Crystal & Symmetry & System & Theory & Remark & Result \\
\hline
La$_2$Cr$_2$O$_3$S$_2$ & I4/mmm & - & WC & not the ground state & mean density of states in a window of roughly ±0.2 eV centred on E$_F$ 0.345 states/eV per atom; spin polarization near E$_F$ 75.99 %; largest on-site spin moment 3.507 μ_B \\
Zr2Ag3 & P4/nmm & +2% biaxial strain in the (100) plane & DFT (r2SCAN) & - & mean density of states in a window of roughly ±0.2 eV centred on E$_F$ 0.563 states/eV per atom; avg. in-plane stress (+ = tension) 1.552 GPa \\